Simulation summary

MoO(PO4) (space group P4/n)
functional: r²SCAN+U+rVV10
ρ: 4.32 g cm⁻³
experiment: density 4.19 g/cm³ (single crystal, X-ray density, X-ray diffraction)